Relaxed structures from a DFT study of randomly placed S atoms on Si sites in TiSi2 (Fddd); 11.9 per 100 lattice sites, or 18% of the Si sites

They can include metastable forms, forms that only their symmetry keeps from distorting, and reference structures, such as a clean host or a free molecule. Many lattices were held, and may come from another functional. Learned potentials proposed many of the starting structures, and made any amorphous part.

A periodic cell (25 S, 115 Si and 70 Ti atoms), relaxed in PBEsol with the lattice free:
210
Lattice="-4.7136 -12.3295 4.2834 4.7075 4.1007 12.8164 -11.7633 8.2064 4.2683" pbc="T T T"
Si -1.124 -3.324 2.074
Ti -3.509 -2.122 2.13
Si -3.534 0.652 2.1
Si -1.207 -0.745 2.232
Si -2.407 -6.956 4.238
Ti -2.369 -4.134 4.214
Si -2.397 1.241 4.213
S -9.378 5.326 4.219
Si -4.698 -10.949 4.277
Ti -4.712 -8.204 4.278
Ti -7.074 -4.072 4.283
Si -4.668 -2.826 4.284
Si -2.386 -1.35 4.307
S -7.067 -1.229 4.259
Ti -4.766 -0.005 4.274
Si -7.035 1.343 4.331
Si -9.417 2.755 4.311
Si -4.705 2.799 4.257
Ti -7.127 4.117 4.331
Si -4.772 -5.456 4.377
Ti -0.025 -0.022 4.425
Ti -10.605 6.164 6.201
Ti -5.932 -2.033 6.333
S -5.851 3.301 6.286
Ti -5.95 -10.257 6.402
S -8.228 -8.987 6.391
Si -10.67 -7.426 6.438
Si -5.848 -7.433 6.393
Ti -8.264 -6.241 6.416
Ti -3.48 -6.207 6.441
Si -10.575 -4.834 6.412
Si -5.928 -4.784 6.421
Si -1.255 -4.831 6.404
Si -3.549 -3.419 6.385
Ti -10.647 -2.009 6.448
Ti -1.078 -2.033 6.428
S -12.937 -0.829 6.432
Si -3.606 -0.809 6.428
Si -10.538 0.767 6.369
Ti 1.12 1.903 6.418
Ti -3.517 2.022 6.41
Ti -13.024 2.057 6.365
Si -10.606 3.355 6.409
Si -1.219 3.358 6.384
Si -3.479 4.821 6.42
Si -3.624 -9.017 6.451
Si -8.252 -3.384 6.458
Si -8.285 -0.714 6.512
Si -5.9 0.682 6.454
S -1.25 0.821 6.458
Ti -8.165 2.125 6.497
Si -8.295 4.907 6.509
Ti -5.794 6.184 6.497
Si -11.799 5.407 8.428
Si -9.434 6.899 8.413
Ti -7.117 -8.246 8.493
Si -4.756 -6.916 8.507
Si -7.039 -5.444 8.489
Ti -14.174 -4.17 8.538
Ti -4.708 -4.137 8.539
Si -7.045 -2.772 8.52
Si -2.425 -2.774 8.469
Si -4.695 1.224 8.514
Si -9.557 1.282 8.495
Si -11.821 2.828 8.51
Si -2.376 2.848 8.543
Si 2.315 2.819 8.536
Ti -4.823 4.025 8.483
Ti 0.034 4.119 8.459
Si -2.299 5.37 8.545
Si -4.748 -9.537 8.565
Ti -2.371 -8.177 8.579
Si -9.439 -6.932 8.554
Si -11.682 -5.38 8.581
Si -2.363 -5.344 8.568
Ti -9.4 -4.11 8.602
Ti -0.009 -4.091 8.579
Si -11.793 -2.805 8.582
Si -4.747 -1.351 8.555
Si -14.181 -1.316 8.624
Si -9.425 -1.345 8.585
Si -0.013 -1.25 8.644
Ti -11.837 -0.011 8.557
Ti -2.351 0.004 8.58
Si 0.012 1.332 8.646
Si -7.139 5.44 8.584
Ti -7.11 0.104 8.671
S -7.122 2.786 8.694
Ti -9.443 4.083 8.658
S -8.211 -4.888 10.571
Si -5.865 -3.365 10.637
Ti -3.565 6.174 10.615
Si -8.231 8.966 10.572
S -3.532 -7.342 10.672
Ti -5.878 -6.166 10.681
Ti -1.165 -6.176 10.696
Si -3.581 -4.895 10.667
Si -12.942 -4.834 10.658
Si -15.337 -3.386 10.712
Si -10.662 -3.324 10.698
S -1.182 -3.284 10.684
Ti -8.245 -2.163 10.694
Ti -12.967 -2.01 10.71
Ti 1.264 -2.027 10.727
Si -10.588 -0.842 10.699
Si -5.899 -0.849 10.684
Si -1.091 -0.731 10.747
S -12.968 0.788 10.709
S -3.504 0.832 10.701
Si 1.145 0.782 10.705
S -8.296 0.868 10.742
Ti -5.887 2.01 10.675
Ti -1.245 2.028 10.696
Ti -10.599 2.099 10.696
Si -3.542 3.44 10.651
Si 1.194 3.411 10.664
S -10.643 4.791 10.71
Si -5.898 4.844 10.682
Si -1.163 4.821 10.676
Ti -8.377 6.163 10.673
Si -5.93 7.431 10.687
S -10.572 7.488 10.733
Ti -3.5 -2.081 10.76
Si -8.232 3.355 10.767
Ti -2.374 -4.088 12.733
Si -4.72 5.394 12.749
Si -4.737 -5.451 12.84
Si 0.047 -5.422 12.837
Ti -11.761 -4.176 12.805
Ti -7.133 -4.171 12.762
S -4.66 -2.894 12.817
Si -0.004 -2.866 12.838
Si -14.153 -2.805 12.797
Si -9.447 -2.748 12.848
Si -11.774 -1.339 12.84
Si -7.112 -1.306 12.785
Ti -9.413 0.045 12.819
Ti -4.677 -0.011 12.801
Si -11.778 1.296 12.82
Si -7.038 1.278 12.823
Si 2.354 1.305 12.784
Si 0.062 2.749 12.769
Si -4.673 2.849 12.803
Ti -7.047 4.072 12.819
Ti 2.443 4.088 12.792
Si 0.001 5.406 12.791
Si -7.037 6.772 12.755
Si -2.339 6.916 12.781
Ti -9.383 8.198 12.781
Ti -4.752 8.195 12.8
S -7.002 9.449 12.794
Si -2.285 -6.902 12.863
S -9.493 -5.327 12.943
Si -2.268 -1.236 12.86
Ti 0.121 -0.086 12.916
Si -2.314 1.347 12.912
Si -9.412 2.82 12.874
Ti -2.38 4.117 12.864
Si -9.371 5.321 12.889
S -8.161 7.387 14.74
Si -1.134 -7.454 14.927
Ti -3.528 -6.169 14.937
Si -1.164 -4.853 14.912
Ti -5.844 -2.083 14.862
Si -13.001 -0.868 14.945
Si -8.225 -0.875 14.926
S -10.579 0.803 14.942
S -5.836 0.763 14.906
Si -5.892 3.333 14.928
Si -1.049 3.313 14.87
Ti -1.187 6.127 14.943
Ti -5.851 6.152 14.949
Si -3.496 7.467 14.924
Ti -8.15 10.209 14.914
Si -5.893 -4.886 14.959
Si -8.221 -3.404 14.976
Si -3.477 -3.426 15.009
Si 1.11 -3.398 14.969
Ti -10.624 -2.09 15.021
Ti -1.135 -2.046 14.977
Si -3.473 -0.832 14.979
Si -1.201 0.734 14.983
Ti -8.224 1.961 14.957
Ti -3.546 2.046 15.033
Si -10.519 3.37 14.998
Si -8.187 4.728 14.971
S -3.5 4.94 14.951
Si -5.812 8.992 14.952
S 1.106 -0.833 15.118
Si -2.295 -5.451 16.998
Ti -11.728 -0.035 16.991
Ti -7.013 0.029 17.008
Si -7.006 2.798 17.03
Ti -4.622 4.062 17.021
Ti -7.119 8.101 16.984
S -7.083 11.161 17.02
Si -7.042 -2.813 17.082
Si -2.345 -2.782 17.087
Si -4.707 -1.356 17.094
Si -9.303 -1.296 17.086
Si -6.989 5.357 17.081
S -9.361 6.875 17.086
Ti -4.685 -4.153 17.162
Si -9.335 1.256 17.159
Si -4.706 1.252 17.203
Ti -9.36 4.119 17.166
Si -10.55 -0.726 19.133
Ti -10.523 2.065 19.234
Ti -8.253 -2.075 19.289
Si -8.194 0.649 19.257

A periodic cell (25 S, 115 Si and 70 Ti atoms), relaxed in PBEsol with the lattice free:
210
Lattice="-11.7723 -4.087 -0.0617 2.399 -12.2641 8.5681 -2.2962 8.1948 12.8506" pbc="T T T"
S -6.02 -3.337 1.966
Ti -8.367 -1.996 2.035
Si -1.237 -0.773 2.032
Ti -10.656 -6.068 2.099
Si -8.252 -4.907 2.072
S -10.599 -3.468 2.205
S -1.151 -3.264 2.173
Ti -3.568 -2.074 2.176
Si -5.956 -0.669 2.16
Si -7.022 -6.833 4.236
Si 0.056 -5.39 4.201
Ti -11.827 -4.117 4.192
Ti -6.964 -4.016 4.153
Si -11.791 -1.25 4.198
Ti -4.634 -0.125 4.245
Si -2.33 1.345 4.215
Ti -9.388 -8.207 4.254
Si -2.287 -6.81 4.311
Si -9.377 -5.428 4.26
Si -4.668 -5.415 4.289
Ti -2.304 -4.032 4.327
Si -9.351 -2.779 4.29
S -4.805 -2.752 4.304
Si -7.113 -1.283 4.261
S -2.33 -1.23 4.286
Si 0.136 -2.831 4.364
S -8.262 -11.508 6.257
Si -8.207 -3.377 6.331
Si -5.891 0.673 6.34
Ti -5.923 -10.307 6.403
Ti -10.586 -10.197 6.352
Si 1.141 -8.934 6.4
Si -8.208 -8.807 6.379
Si -5.838 -7.455 6.361
Si -10.473 -7.374 6.407
Si -1.152 -7.44 6.419
Ti -8.186 -6.097 6.387
Ti -3.417 -5.995 6.42
Si -5.899 -4.9 6.392
S -1.105 -4.896 6.423
Si -10.568 -4.769 6.364
Ti -1.198 -2.062 6.385
Ti -10.635 -2.002 6.364
Si -8.251 -0.697 6.368
Si -10.493 0.774 6.429
Ti -3.424 2.174 6.379
S -1.138 3.291 6.441
Si -3.535 -8.862 6.468
Ti -5.753 -2.087 6.464
Si -3.52 -0.578 6.509
Si -1.159 0.72 6.451
S -3.433 -3.245 6.588
S -9.465 -15.182 8.349
S -6.977 -13.595 8.381
Si -4.721 1.331 8.409
Ti -0.042 -12.347 8.46
Ti -9.271 -12.201 8.481
Si -9.418 -9.416 8.473
Si -0.001 -9.435 8.546
Ti -6.998 -8.258 8.532
Si 0.001 -6.891 8.52
Si -9.347 -6.824 8.542
Si -4.67 -6.824 8.508
Si -11.72 -5.408 8.464
Ti 0.006 -4.111 8.501
Ti -9.325 -4.044 8.518
Ti -4.677 -4.042 8.516
S -7.014 -2.824 8.511
Si -9.471 -1.298 8.498
Ti -7.015 -0.075 8.51
Ti -11.817 0.005 8.494
Si -9.354 1.337 8.542
Ti -4.544 4.156 8.467
Ti -4.726 -12.3 8.558
Si -2.303 -10.878 8.559
S -6.939 -10.822 8.627
Si -4.613 -9.424 8.568
Ti -2.283 -8.157 8.562
Si -7.022 -5.472 8.553
Si -11.751 -2.806 8.556
Si -2.275 -2.758 8.649
Si -4.634 -1.239 8.592
Ti -2.335 0.025 8.636
Si -7.04 2.741 8.57
S -2.343 -13.58 8.701
Si -2.319 -5.411 8.708
Si -2.351 2.728 8.66
Ti -8.242 -10.298 10.619
Ti 1.36 -10.304 10.597
Si -10.485 -8.797 10.56
Si -3.518 -7.444 10.636
Ti -10.533 -6.104 10.645
Ti -8.158 -2.052 10.578
Si -10.543 -0.704 10.63
Si -8.193 0.69 10.633
S -3.541 0.771 10.628
Si -5.823 4.73 10.634
Ti -3.504 6.168 10.628
S -8.248 -12.966 10.733
Si -1.101 -11.486 10.678
Si -5.75 -11.433 10.742
Ti -3.471 -10.218 10.692
Si -1.153 -8.938 10.731
Si -5.806 -8.83 10.711
Si -8.161 -7.432 10.677
S 1.189 -7.237 10.718
Ti -5.819 -6.084 10.683
Si -8.183 -4.819 10.687
Si -3.485 -4.753 10.738
Si -10.538 -3.367 10.659
Si -1.085 -3.326 10.721
Ti -3.479 -1.953 10.723
Si -5.88 -0.757 10.721
Si -1.05 -0.773 10.698
Ti -10.571 2.023 10.66
Ti -5.78 2.002 10.662
Si -8.186 3.369 10.688
Si -3.511 3.41 10.734
Ti -1.013 -6.099 10.794
Si -5.765 -3.345 10.753
Si -12.864 0.703 10.791
Ti -1.235 1.987 10.808
Si -2.392 -6.886 12.735
Si -7.06 1.312 12.732
Si -9.445 5.311 12.728
Ti -7.043 -12.285 12.776
Si -4.621 -10.916 12.845
Si -7.012 -9.486 12.795
Si -2.318 -9.534 12.837
Ti -9.412 -8.196 12.802
Ti -4.631 -8.172 12.832
Ti 0.127 -8.113 12.834
Si -6.998 -6.831 12.814
Si -9.344 -5.408 12.805
Si -4.64 -5.394 12.849
Ti -6.979 -4.099 12.827
Ti -2.225 -4.124 12.843
Ti -11.742 -4.034 12.801
Si -9.337 -2.757 12.76
Si -2.254 -1.393 12.812
Si -11.634 -1.29 12.775
Si -7.01 -1.344 12.835
Ti -9.35 0.002 12.8
Ti -4.588 0.077 12.839
Si -9.385 2.717 12.785
Si -4.748 2.883 12.825
Ti -11.836 4.218 12.834
Si -4.653 5.352 12.767
Si -2.335 6.826 12.783
Si -9.27 -10.955 12.933
S 0.088 -5.257 12.884
Si -4.657 -2.722 12.865
Si 0.097 -2.699 12.852
Si -11.712 1.352 12.869
Ti -7.041 4.171 12.865
S -2.241 1.299 13.012
Ti -2.349 4.033 12.963
S -1.165 -7.36 14.816
Ti -10.661 -10.271 14.947
Si -8.161 -8.843 14.915
Si -5.822 -7.434 14.945
Ti -3.401 -6.162 14.948
Si -10.505 -4.809 14.941
Si -8.211 -3.366 14.885
Si -3.478 -3.349 14.948
Ti -10.509 -2.049 14.939
Si -8.205 -0.776 14.945
Si -3.375 -0.8 14.911
Si -12.767 -0.74 14.942
S -5.803 0.847 14.936
Ti -3.513 2.042 14.936
Ti -5.813 -10.206 14.961
Si -3.514 -8.951 14.994
Si -10.518 -7.398 14.965
Ti -8.166 -6.105 14.957
Si -5.797 -4.818 14.968
Si -1.152 -4.696 15.025
Ti -1.097 -2.014 14.953
Si -10.508 0.703 14.961
Ti -8.128 2.095 14.955
Si -5.818 3.367 15.009
Ti -5.81 -2.006 15.081
Si -1.061 0.705 15.053
Si -9.28 -9.467 17.041
Si -11.715 -5.416 17.041
Si -2.208 -2.809 17.047
Ti -6.9 -0.006 17.041
Ti -6.967 -8.202 17.088
Si -9.349 -6.853 17.095
Si -4.616 -6.903 17.069
Si -6.91 -5.505 17.075
Si -2.315 -5.347 17.076
Ti 0.082 -4.172 17.131
Ti -9.283 -4.053 17.148
Ti -4.663 -4.017 17.143
S -7.018 -2.86 17.126
Si -11.712 -2.742 17.067
Si -9.371 -1.228 17.088
S -4.593 -1.169 17.102
Ti -2.333 -0.004 17.121
S 0.138 -6.904 17.255
S -3.448 -4.852 19.111
Si -10.459 -8.946 19.209
Si -8.189 -7.523 19.175
Ti -10.53 -6.053 19.249
Si -8.015 -4.939 19.178
Si -1.075 -3.307 19.184
Ti -3.479 -2.048 19.176
Ti -5.689 -6.069 19.289
Si -5.83 -3.248 19.345

A periodic cell (25 S, 115 Si and 70 Ti atoms), relaxed in PBEsol with the lattice free:
210
Lattice="-11.761 -0.0142 -4.2438 -2.3835 -12.3296 8.5345 -2.3733 8.2293 12.8186" pbc="T T T"
Si -10.531 0.768 -2.169
Ti -10.65 -2.083 -2.089
Si -8.3 -0.753 -2.051
S -11.746 -5.41 -0.1
Ti -11.812 -0.034 -0.091
Ti -9.462 -4.144 0.003
Si -11.79 -2.79 0.049
Si -7.048 -2.8 -0.001
Si -9.434 -1.373 0.035
Si -4.709 -1.359 0.003
Ti -7.06 -0.011 0.026
Si -9.39 1.237 -0.028
Ti -2.316 -0.028 0.099
Si -12.974 0.666 2.048
Ti -10.725 -6.094 2.064
Si -8.272 -4.846 2.111
Si -5.923 -3.446 2.114
Ti -3.49 -2.062 2.139
S -1.201 -0.877 2.148
Si -10.653 -0.808 2.11
Si -5.893 -0.839 2.147
Si -8.312 0.601 2.081
Ti -10.615 2.031 2.139
Si -12.984 -7.566 2.167
Si -10.556 -3.342 2.152
Ti -13.019 -2.186 2.185
Ti -8.248 -2.091 2.151
Si -3.615 0.696 2.164
Si -12.946 3.22 2.174
S -12.991 -4.928 2.303
Ti -5.87 2.091 2.293
Si -9.501 -5.412 4.234
Si -4.792 -2.819 4.205
Ti -11.665 4.314 4.206
Si -11.76 -9.504 4.285
S -7.094 -7.021 4.292
Si -11.78 -6.938 4.32
Si -4.668 -5.4 4.283
Ti -7.074 -4.217 4.27
Ti -11.821 -4.143 4.256
Si -9.437 -2.806 4.268
Si -11.799 -1.404 4.278
Si -7.078 -1.442 4.303
Si -2.422 -1.329 4.337
Ti -9.437 0.004 4.258
Ti -4.794 0.003 4.304
S -11.722 1.121 4.278
S -7.122 1.136 4.264
Si -2.43 1.201 4.255
Si -9.498 2.851 4.288
Ti -9.36 -8.234 4.361
Ti -2.326 -4.136 4.38
S -4.799 2.909 4.44
Si -8.293 -3.423 6.345
Ti -8.209 2.039 6.316
Ti -10.551 -10.264 6.406
Ti -5.941 -10.247 6.436
S -8.224 -9.062 6.437
Si -12.882 -8.967 6.378
Si -3.537 -8.956 6.366
Ti -8.236 -6.24 6.356
Ti -3.512 -6.095 6.444
Si -10.572 -4.858 6.358
Si -5.945 -4.935 6.436
Si -12.872 -3.292 6.44
S -3.588 -3.295 6.426
Ti -10.599 -2.067 6.411
Si -8.267 -0.812 6.406
Si -12.958 -0.747 6.448
Si -3.553 -0.679 6.439
Ti -12.904 2.077 6.35
Ti -3.538 2.09 6.409
Si -10.572 3.361 6.366
Si -8.243 -11.647 6.45
Si -5.784 -7.455 6.464
Si -10.671 -7.433 6.463
Ti -12.973 -6.125 6.549
Ti -5.865 -2.111 6.497
Si -10.52 0.745 6.454
Si -5.893 0.682 6.504
Si -5.965 3.318 6.492
Si -12.866 4.905 6.461
Si -8.17 4.851 6.483
Si -2.357 -11 8.529
Si -4.654 -9.562 8.491
Ti -7.091 -8.269 8.536
Ti -2.369 -8.204 8.54
Si -9.434 -6.972 8.546
Si -4.702 -6.916 8.549
Ti -14.137 -4.122 8.5
Ti -4.714 -4.09 8.548
S -7.083 -2.819 8.545
Si -9.521 -1.248 8.541
Ti -11.782 0.121 8.545
Ti -2.312 0.102 8.532
S -2.381 2.741 8.495
S -11.803 2.828 8.528
Ti -9.466 4.111 8.547
Ti -4.524 4.155 8.48
S -9.412 7.006 8.54
Si -7.099 -11.107 8.576
Si -9.426 -9.568 8.597
S -14.163 -9.462 8.563
Si -14.303 -6.921 8.556
Si -7.115 -5.519 8.554
Si -2.362 -5.415 8.612
S -11.804 -5.237 8.587
Ti -9.46 -4.085 8.561
Si -2.352 -2.795 8.641
Si -11.781 -2.679 8.58
Si -14.148 -1.299 8.574
Si -4.623 -1.261 8.586
Ti -7.084 -0.095 8.564
Si -14.198 1.287 8.553
Si -9.328 1.3 8.55
Si -4.783 1.293 8.572
Si -7.13 2.729 8.595
Ti -14.068 4.104 8.558
Si -6.959 5.377 8.563
Si -11.788 5.468 8.598
Si -14.112 6.874 8.574
Ti -11.841 -8.285 8.658
S -2.325 5.472 8.683
S -13.074 -7.261 10.545
S -5.896 -9.07 10.551
Si -3.54 -7.494 10.648
Si -8.285 -7.393 10.645
Ti -8.245 -2.06 10.595
Ti -10.638 2.09 10.604
Ti -8.277 6.174 10.611
Ti -3.555 -10.257 10.73
S -10.639 -9.113 10.705
Ti -10.747 -6.174 10.656
Ti -5.861 -6.118 10.677
S -3.575 -4.86 10.708
Si -8.253 -4.829 10.671
Si -12.981 -4.689 10.683
Si -10.625 -3.294 10.728
Si -5.918 -3.303 10.734
Ti -3.552 -2.117 10.721
Ti -12.973 -2.031 10.697
Si -10.618 -0.679 10.702
Si -5.862 -0.686 10.687
Si -12.976 0.717 10.678
Si -8.25 0.719 10.717
Si -3.556 0.732 10.678
Ti -5.895 2.059 10.715
Si -12.966 3.363 10.686
Si -8.269 3.401 10.687
Si -5.869 4.82 10.663
Si -10.612 4.869 10.722
Ti -3.5 6.153 10.66
Si -5.889 7.491 10.731
Si -3.608 3.346 10.795
Si -7.147 -6.81 12.719
Si -7.044 -1.308 12.727
Ti -4.837 -8.295 12.752
Ti -9.47 -8.242 12.764
S -14.076 -5.31 12.831
Si -9.416 -5.342 12.764
Ti -7.092 -4.077 12.832
Si -9.433 -2.778 12.805
Si -14.22 -2.658 12.753
Si -11.794 -1.251 12.815
Ti -4.735 0.023 12.824
Ti -14.157 0.083 12.842
Si -11.746 1.319 12.782
Si -7.099 1.352 12.843
Si -9.431 2.774 12.812
Ti -7.077 4.107 12.812
Si -4.727 5.406 12.791
S -11.692 -7.018 12.886
Si -4.793 -5.317 12.907
Ti -11.864 -4.062 12.895
Si -4.756 -2.727 12.865
Ti -9.422 -0.008 12.904
Si -4.749 2.771 12.881
S -5.937 -7.374 14.795
Ti -8.23 -6.202 14.927
Si -10.523 -4.902 14.887
Si -3.589 -3.33 14.92
Ti -10.639 -2.039 14.938
Si -10.765 0.796 14.93
Si -3.585 4.803 14.935
Ti -12.913 -6.154 14.954
Ti -3.621 -6.195 15.034
Si -5.953 -4.725 14.994
Si -8.288 -3.413 14.978
S -12.975 -3.209 14.953
Ti -15.271 -2.087 14.976
Ti -5.991 -1.988 14.97
S -8.286 -0.788 14.959
Si -3.564 -0.705 14.962
Si -12.976 -0.644 14.982
Si -5.88 0.803 14.958
Ti -8.326 1.982 15.047
Ti -3.544 2.056 15.007
Si -5.909 3.409 14.984
Si -15.365 -4.871 15.08
Ti -7.173 -0.005 17.032
Si -7.157 -5.368 17.106
Ti -4.665 -4.212 17.099
Ti -14.052 -4.095 17.053
Ti -9.491 -4.132 17.102
Si -11.74 -2.765 17.13
Si -7.073 -2.807 17.134
Si -9.439 -1.41 17.075
Si -4.756 -1.311 17.092
Si -4.819 1.263 17.112
Si -5.912 -3.393 19.236
